First-principles data

We ran r²SCAN+rVV10 on one Xe atom on free-standing graphene with a six-atom hole (one ring) whose 6 rim atoms each carry one H (at the transition state for permeation) (remark: within the noise) and found that its frozen-sheet imaginary wave number ν̃‡ along the reaction coordinate is 81 cm-1. When one Ne atom on free-standing monolayer 1H-WS2 with two S vacancies, one in each face and as close as they can be (at the transition state for permeation) is calculated with r²SCAN+rVV10 (remark: bonds of the sheet break open; new bonds form within the sheet; within the noise), the frozen-sheet imaginary wave number ν̃‡ along the reaction coordinate is 52 cm-1. When a single Ne atom on a pristine freestanding 1H-WSe2 monolayer (at the transition state for permeation) is calculated with r²SCAN+rVV10 (remark: within the noise), the frozen-sheet imaginary wave number ν̃‡ along the reaction coordinate is 40 cm-1. When a free-standing graphene sheet with one Ar atom on it and a V_6 pore (one missing hexagon) whose 6 edge atoms are replaced by N (at the transition state for permeation) is calculated with r²SCAN+rVV10 (remark: within the noise), the frozen-sheet imaginary wave number ν̃‡ along the reaction coordinate is 81 cm-1. We ran r²SCAN+rVV10 on one CH4 molecule on free-standing monolayer h-BN with a triangular nine-atom hole (six B and three N) whose 9 rim atoms each carry one H (at the transition state for permeation) and found that its frozen-sheet imaginary wave number ν̃‡ along the reaction coordinate is 143 cm-1. We ran r²SCAN+rVV10 on one Cl2 molecule on free-standing pristine hexagonal bilayer SiO2 (at the transition state for passing through) (remark: within the noise) and found that its frozen-sheet imaginary wave number ν̃‡ along the reaction coordinate is 96 cm-1.